amorphous Al2O3 surface at a coverage of 7.2 OH per nm², F atom (in a molecule with no bond to the surface; bonded to H; accepting 2 H bonds from O, donating an H bond to O) of intact adsorbed HF, coverage 0.90 per nm² by PBEsol ΔSCF on r2SCAN+rVV10 geometries (remark: its lab check passed, but had no case like this; one small patch, and a learned potential made the glass; the surface is metastable, as it has a lower form; at best metastable, as a reacted form is lower) → F 1s binding energy (referenced to the vacuum level of the adsorbate-free surface, calibrated to one measured line) 690.38 eV
clean (-111) face of HfO2 in the monoclinic phase, F atom (bonded to C; one of 6 alike) of intact adsorbed octafluorocyclobutane, coverage 0.76 per nm² by HSE06 ΔSCF on r2SCAN+rVV10 geometries (remark: its lab check passed, but had no case like this) → F 1s binding energy (referenced to the vacuum level of the adsorbate-free surface, calibrated to one measured line) 694.49 eV